Simulation summary

When a sheet of MgO is calculated with DFT (PBEsol), the lowest zone-center optical phonon frequency (negative if imaginary) is 215.1 cm⁻¹.